{"formula": "WCu", "sg": "Cmme", "case": "(110) surface, 10.2 Å film", "xc": "PBEsol", "remark": "doubtful", "Fermi-level density of states [states/eV per atom]": 0.613}
{"formula": "Nb2Zr (010)", "sg": "No. 69", "case": "t_film = 9.9 Å", "xc": "PBE", "remark": "doubtful", "Fermi-level density of states [states/eV per atom]": 1.551}
{"formula": "WC-type MoN (11-20)", "case": "t_film = 5.7 Å", "xc": "PBE", "Fermi-level density of states [states/eV per atom]": 0.407}
{"formula": "TaNbN2", "sg": "P-6m2", "xc": "r2SCAN+SOC", "Fermi-level density of states [states/eV per atom]": 0.167, "Fermi velocity averaged over the Fermi surface [10⁵ m/s]": 4.506}
{"formula": "TaS2", "sg": "R-3m", "case": "sheet, 1 layer", "xc": "rSCAN", "Fermi-level density of states [states/eV per atom]": 0.453}